DFT results

Sc6Sn2CN in P4/mmm; r²SCAN; total DOS at the Fermi energy calculated with SOC 0.54 per eV per atom
Ca3AuZn in C2/m; r²SCAN; total DOS at the Fermi energy calculated with SOC 0.69 per eV per atom
Mn2Pt8P in P4/mmm; r²SCAN; total DOS at the Fermi energy calculated with SOC 0.58 per eV per atom; cohesive energy with SOC 5.14 eV atom⁻¹
Mg4HfTa3N8 in R-3m; r²SCAN; total DOS at the Fermi energy calculated with SOC 0.22 per eV per atom; cohesive energy with SOC 5.96 eV atom⁻¹
Hf2Pd9Ag in P4/mmm; r²SCAN; total DOS at the Fermi energy calculated with SOC 0.39 per eV per atom
Mg3In2Sn6 in P-1; r²SCAN; total DOS at the Fermi energy calculated with SOC 0.43 per eV per atom
Ta4CoSi in P4/mcc; r²SCAN; total DOS at the Fermi energy calculated with SOC 0.68 per eV per atom; cohesive energy with SOC 6.97 eV atom⁻¹
W13Mo3 in Amm2; r²SCAN; total DOS at the Fermi energy calculated with SOC 0.39 per eV per atom
SnNbS2 in P-6m2; r²SCAN; total DOS at the Fermi energy calculated with SOC 0.26 per eV per atom
BaAg2IrBr8 in P-1; r2SCAN+rVV10; total DOS at the Fermi energy calculated with SOC 0.63 per eV per atom
La6AsTe5 in C2/m; r2SCAN+rVV10; total DOS at the Fermi energy calculated with SOC 0.55 per eV per atom
HfAu4Zn3 in P4/mmm; r²SCAN; total DOS at the Fermi energy calculated with SOC 0.38 per eV per atom
CoRh3Pt2 in C2/m; r²SCAN; total DOS at the Fermi energy calculated with SOC 1.18 per eV per atom; cohesive energy with SOC 5.13 eV atom⁻¹
FePd3Pt2 in P21/m; r²SCAN; total DOS at the Fermi energy calculated with SOC 0.80 per eV per atom
RhHf3S6 in R-3; r²SCAN; total DOS at the Fermi energy calculated with SOC 0.32 per eV per atom; cohesive energy with SOC 5.63 eV atom⁻¹
BaAu2Zn2 in I4/mmm; r²SCAN; total DOS at the Fermi energy calculated with SOC 0.42 per eV per atom
MgAu8In2 in Immm; r²SCAN; total DOS at the Fermi energy calculated with SOC 0.32 per eV per atom
Tl2AgAuTe2 in P-6m2; r2SCAN+rVV10; total DOS at the Fermi energy calculated with SOC 0.004 per eV per atom
TaFe4Co in F-43m; r²SCAN; total DOS at the Fermi energy calculated with SOC 1.05 per eV per atom; cohesive energy with SOC 5.06 eV atom⁻¹
MnNiPtAl in I-4m2; r²SCAN; total DOS at the Fermi energy calculated with SOC 0.32 per eV per atom; cohesive energy with SOC 4.84 eV atom⁻¹
NiPd8Pt2 in C2/m; r²SCAN; total DOS at the Fermi energy calculated with SOC 1.20 per eV per atom
Yb4Rh7Sb6 in Im-3m; r²SCAN; total DOS at the Fermi energy calculated with SOC 2.20 per eV per atom
Cu2AuGe4 in C2/m; r²SCAN; total DOS at the Fermi energy calculated with SOC 0.36 per eV per atom
Sr2RhPt3Bi4 in P-4m2; r2SCAN+rVV10; total DOS at the Fermi energy calculated with SOC 0.56 per eV per atom